formula	case	method	remark	result
amorphous In-Ga-Zn-O (In:Ga:Zn = 1:1:2)	O atom (bonded to 1 In, 1 Ga and 2 Zn; to 1 In, 1 Ga and 1 Zn without the defect; 2.58 Å from the defect) at an O vacancy holding two H (charge 0; as two H on metals; the missing O was bonded to 1 Ga and 2 Zn; nearest metals Ga at 1.9 Å, Zn at 1.9 Å, Zn at 2.1 Å, Zn at 3.1 Å and Ga at 3.3 Å)	HSE06 on r²SCAN geometries	such values missed their lab check; a learned potential made the glass	¹⁷O quadrupolar coupling constant C_Q 4.19 MHz
regular Al-Sn bond near the interface of an amorphous Al2O3 film on SnO(001)	0.7 Å into the SnO from interface 1, total charge 0, reaction: Al-Sn + HF → Al-F + H-Sn	r²SCAN+rVV10	one path at one site in one model; may include a change elsewhere in the stack; more than one step, with one saddle converged; not checked against measurements	activation barrier in the forward direction 1.65 eV
(110) surface of tantalum carrying 4.9 Cl per nm² on the terrace	etch step *TaOCl + *Cl → TaOCl2(g) (the Ta is an adatom, and takes Cl from the terrace), 1.23 nm² supercell	rev-vdW-DF2//r²SCAN+rVV10	not checked against measurements	kinetic barrier 0.48 eV; backward barrier from an intermediate 0.24 eV
Si0.5Ge0.5(100)-(2×1), with one H on each dimer atom, then modified (added HCl: 3.3 per nm²)	recoil ejection of SiHCl from the surface, kick along the outward normal to the group SiHCl as a whole, which has 2 Si-Ge bonds to the surface and whose Si lies 3.49 Å below the highest atom, 1.22 nm² cell at 0 K, one trajectory after a recoil of 5.953 eV	r²SCAN molecular dynamics	-	restoring force on the SiHCl group at t = 13.74 fs 3.30 eV/Å; restoring force on the SiHCl group at t = 26.93 fs 3.98 eV/Å; restoring force on the SiHCl group at t = 46.73 fs 3.49 eV/Å; restoring force on the SiHCl group at t = 86.33 fs 0.22 eV/Å; restoring force on the SiHCl group at t = 144.73 fs -0.23 eV/Å; restoring force on the SiHCl group at t = 197.07 fs -0.08 eV/Å